First-principles data

r2SCAN meta-GGA gives AlIn2CuO5 in P-6m2 a shear modulus of 55 GPa and a tensile modulus of 149 GPa.
r2SCAN+U predicts that Cu12SrBaO8 in P3121 has a shear modulus of 10 GPa and a tensile modulus of 28 GPa.
r2SCAN+rVV10 gives Rh2ScTmTe2 in P-4m2 a shear modulus of 53 GPa and a tensile modulus of 139 GPa.
r2SCAN meta-GGA predicts that RuMoTiTe in P4/nmm has a shear modulus of 85 GPa and a tensile modulus of 223 GPa.